{"compound": "elementary step N2H4* → NH2NH* + H* on N(CH3)2-covered Mo(110) with 4.5 preadsorbed N(CH3)2 per nm²", "system": "1.12 nm² cell", "method": "harmonic transition-state theory on r2SCAN+rVV10//rev-vdW-DF2", "remark": "the same calculation in rev-vdW-DF2 missed its lab check on clean surfaces' barriers; the layer rearranges into a higher form than its reference, and a lower one may exist", "log10 of the forward rate coefficient in s⁻¹ at 200 °C": 9.5, "log10 of the forward rate coefficient in s⁻¹ at 300 °C": 9.9, "log10 of the forward rate coefficient in s⁻¹ at 400 °C": 10.3, "log10 of the backward rate constant in site⁻¹ s⁻¹ at 300 °C and unit coverages": -1.6}
{"compound": "layered hexagonal AlN co-doped with 16.7 cat% Mg and 16.7 cat% Ti, held flat", "system": "clamped to the wurtzite phase's (0001) plane at 0% biaxial strain, one quasi-random Al32Mg8Ti8N48 cell", "method": "HSE06 on r2SCAN+rVV10 geometries", "remark": "not checked against measurements", "highest occupied level with respect to that of the wurtzite film, using the anions for alignment [eV]": 0.81, "conduction band offset (this phase's CBM minus the wurtzite film's, aligned on the anions) [eV]": -0.48}
{"compound": "O3PbZr", "space_group": "Pbam", "system": "tantalum atom occupying a zirconium lattice site, with the pure elements as reservoirs", "method": "HSE06", "remark": "a hybrid suits this metal reservoir poorly; not checked against measurements", "formation energy with the Fermi level at midgap [eV]": 0.79, "lowest-formation-energy charge state at midgap [e]": 1, "E_f(q = +1, E_F = E_VBM) [eV]": -1.18}
{"compound": "a 4-atom Ni cluster on hydroxylated monoclinic HfO2(-111), with 2.3 terminal OH and 2.3 bridging OH per nm²", "system": "lowest form found, unreacted with the surface", "method": "r2SCAN+rVV10", "remark": "this method missed its lab check", "energy per atom to break the cluster up completely into isolated adatoms on the surface [eV]": 0.35, "formation energy per metal atom (reference: bulk metal) [eV]": 1.75, "per-atom atomisation energy of the adsorbed cluster into gas-phase atoms, leaving the clean slab [eV]": 3.10, "fragmentation energy into adsorbed clusters of 2 and 2 atoms [eV]": 1.20}